First-principles data

| Formula | System | Functional | Remark | Mean Cl-Ru ICOHP (added Cl bonded to 2 Ru) [eV] | Mean Cl-Ru bond order ICOBI (added Cl bonded to 2 Ru) |
|---|---|---|---|---|---|
| Ru(0001) slab, initially bare, with Cl surface coverage of 7.9 atoms per square nanometre | periodic surface cell, 0.76 nm² in area | r2SCAN+rVV10 | from a provisional projection | -2.14 | 0.32 |